First-principles data

* monoclinic MoWS₂Se₂ (Pm), two-dimensional crystal, 2 layers: rev-vdW-DF2 (remark: doubtful) VBM depth below vacuum 4.74 eV